Calculated properties

| Formula | Space group | Method | Result |
|---|---|---|---|
| C8H6ClNO2 | P2_12_12_1 | r2SCAN+rVV10 | mean Bader charge (C) 0.38 e; mean Bader charge (H) 0.16 e; mean Bader charge (O) -1.20 e; mean Bader charge (N) -1.38 e; mean Bader charge (Cl) -0.25 e |
| Ta3Sb2S6 | P6_3/mcm | r²SCAN | mean Bader charge (Ta) 1.70 e; mean Bader charge (Sb) 0.49 e; mean Bader charge (S) -1.02 e |
| C22H18 | P-1 | r2SCAN+rVV10 | mean Bader charge (C) -0.04 e; mean Bader charge (H) 0.05 e |
| CaZnGe2N4 | I-4 | r²SCAN | mean Bader charge (Ca) 1.49 e; mean Bader charge (Zn) 1.09 e; mean Bader charge (Ge) 2.04 e; mean Bader charge (N) -1.66 e |